Calculated properties

With DD-PBE0 on HSE06 geometries, we obtain for a defect pair of substitutional fluorine on the oxygen site and substitutional barium on the hafnium site in monoclinic hafnium oxide (charge 0, spin 1/2, on the O site with 3 Hf at a mean 2.08 Å, about C1 symmetry, nucleus: Ba with 1 F at 2.40 Å and 7 O at 2.40 to 3.25 Å, part of the defect, 4.43 Å from the atom with the most spin) (remark: this charge is never the stable one; the isotropic part lacks core polarization) an isotropic ¹³⁷Ba hyperfine coupling a of 84.4 MHz and an anisotropic ¹³⁷Ba hyperfine parameter b (A∥ = a + 2b) of 27.9 MHz.